With DFT-r2SCAN, we obtain for Li2NiSi3 [P63/mmc] (metal: Li) a reduction limit against Li of 0.34 V, a capacity for Li of the first step of reduction of 256 mAh/g, an oxidation limit against Li of 0.48 V and a capacity for Li of the first step of oxidation of 171 mAh/g. With DFT-r2SCAN, we obtain for beta-copper pyrophosphate a reduction limit against Li of 3.41 V and a capacity for Li of the first step of reduction of 178 mAh/g. Calculations on Cs₃TlF₆ [R3̄c] (metal: Li) with DFT-r2SCAN yield a reduction limit against Li of 3.58 V and a capacity for Li of the first step of reduction of 75 mAh/g. Calculations on copper aluminate [I4₁/amd] with DFT-r2SCAN yield a reduction limit against Li of 3.27 V and a capacity for Li of the first step of reduction of 52 mAh/g. With r2SCAN+rVV10, we obtain for Li2BeGeO4 [I-4] (metal: Li) a reduction limit against Li of 1.49 V, a capacity for Li of the first step of reduction of 168 mAh/g, an oxidation limit against Li of 3.75 V and a capacity for Li of the first step of oxidation of 336 mAh/g. With DFT-r2SCAN, we obtain for Li3NbO4 [P-3m1] (metal: Li) a reduction limit against Li of 0.90 V, a capacity for Li of the first step of reduction of 60 mAh/g, an oxidation limit against Li of 3.52 V and a capacity for Li of the first step of oxidation of 302 mAh/g. Calculations on Li₂NiO₃ [C2/m] (metal: Li) with r2SCAN+U yield a reduction limit against Li of 2.52 V, a capacity for Li of the first step of reduction of 445 mAh/g, an oxidation limit against Li of 3.55 V and a capacity for Li of the first step of oxidation of 333 mAh/g. Calculations on antifluorite lithium oxide (metal: Li) with DFT-r2SCAN yield a reduction limit against Li of 0.00 V, a capacity for Li of the first step of reduction of 0 mAh/g, an oxidation limit against Li of 2.89 V and a capacity for Li of the first step of oxidation of 897 mAh/g.